Computed values

Formula; Symmetry; System; Functional; Remark; Static dielectric constant
NaCuC2; P4/mmm; -1% uniaxial strain along [100]; GGA-PBEsol; doubtful; 7.0
CuCsC₂; P4₂/mmc, #131; under uniaxial strain of +1.5% in the [110] direction; r²SCAN; -; 6.8